Ru(0001)-(2×2) with 0.25 ML of O in hcp sites, S atom (bonded to 3 Ru of the surface) of reacted COS (split into CO (on Ru) and S (on Ru)), adsorbed at an areal density of 0.99/nm²
functional: r2SCAN+rVV10
remark: other products may be lower
distance from S to the nearest surface Ru atom: 2.30 Å
maximum S–Ru bond distance to the substrate: 2.31 Å
height above the topmost non-hydrogen atom of the adsorbate-free surface: 0.7 Å